Simulation summary

| formula | case | method | remark | result |
|---|---|---|---|---|
| chlorinated α-Al2O3(0001), with 5.1 terminal Cl and 5.1 bridging OH per nm² | C atom (in C6H18N3Zr; bonded to 3 H and N; one of 6 alike) of the adsorbed product of the step O-H* + Zr(NMe2)4 → O-Zr(NMe2)3* + HNMe2, coverage 0.73 per nm² | PBEsol ΔSCF on r²SCAN+rVV10 geometries | its lab check passed, but had no case like this; the product may have lower forms | C 1s binding energy (referenced to the vacuum level of the adsorbate-free surface, calibrated to one measured line) 292.29 eV |
| clean (110) surface of InP | C atom (bonded to H and 2 C) of intact adsorbed hexafluoroacetylacetone (enol), coverage 0.68 × 10¹⁴ cm⁻² | HSE06 ΔSCF on r²SCAN+rVV10 geometries | its lab check passed, but had no case like this | C 1s binding energy (referenced to the vacuum level of the adsorbate-free surface, calibrated to one measured line) 289.07 eV |
| Ru(0001) with one hcp-bound O atom per four top-layer Ru atoms (2×2 periodicity) | C atom (in C13H17HfO; bonded to 3 H and C; 1.7 Å above the adsorbate-free surface's top heavy atom) of reacted Hf(MeCp)2Me(OMe) (split into C13H17HfO (on O) and CH3 (on Ru)), coverage 0.57 × 10¹⁴ cm⁻² | PBEsol ΔSCF on r²SCAN+rVV10 geometries | its lab check passed, but had no case like this; other products may be lower | binding energy of the C 1s photoemission line (zero at the Fermi level, calibrated using one measured line) 284.41 eV |
| clean Ta(110) surface | C atom (in C4F2; bonded to 2 C, and to 3 Ta of the surface) of reacted hexafluorobutadiene (split into 4 × F (on Ta) and C4F2 (on Ta)), coverage 0.81 × 10¹⁴ cm⁻² | r²SCAN ΔSCF on r²SCAN+rVV10 geometries | its lab check passed, but had no case like this; other products may be lower | binding energy of the C 1s photoemission line (zero at the Fermi level, calibrated using one measured line) 283.75 eV |
| monoclinic HfO2(-111) fluorinated to 18.3 F atoms/nm² | C atom (bonded to 3 H and N; C-N 1.49 Å) of intact adsorbed Ta(NMe2)5, coverage 0.76 × 10¹⁴ cm⁻² | PBEsol ΔSCF on r²SCAN+rVV10 geometries | its lab check passed, but had no case like this; the surface is metastable, as it has a lower form; a bond of the surface opens | C 1s binding energy (referenced to the vacuum level of the adsorbate-free surface, calibrated to one measured line) 291.99 eV |
| fluorinated (111) surface of cubic bixbyite In2O3 with 3.4 bridging F atoms per nm² | C atom (in C5H7O2; bonded to O and 2 C; one of 2 alike) of reacted acetylacetone (enol) (split into C5H7O2 (on In) and H (on O)), coverage 0.56 × 10¹⁴ cm⁻² | HSE06 ΔSCF on r²SCAN+rVV10 geometries | its lab check passed, but had no case like this; other products may be lower | C 1s binding energy (referenced to the vacuum level of the adsorbate-free surface, calibrated to one measured line) 292.51 eV |
| hydroxylated (-111) surface of monoclinic ZrO2 with 4.5 bridging OH groups per nm² | C atom (bonded to 3 H and Si; one of 3 alike) of intact adsorbed SiMe3(OEt), coverage 0.75 × 10¹⁴ cm⁻² | r²SCAN ΔSCF on r²SCAN+rVV10 geometries | its lab check passed, but had no case like this; a bond of the surface opens | C 1s binding energy (referenced to the vacuum level of the adsorbate-free surface, calibrated to one measured line) 289.53 eV |
| clean Ge(100)-p(2×2) surface with asymmetric dimers | C atom (bonded to H, C and N; C-C 1.36 Å, C-N 1.38 Å) of intact adsorbed pyrrole, coverage 0.78 × 10¹⁴ cm⁻² | HSE06 ΔSCF on r²SCAN+rVV10 geometries | less sure, as electrons probably drifted into a level that the hole pulls down | C 1s binding energy (referenced to the vacuum level of the adsorbate-free surface, calibrated to one measured line) 290.42 eV |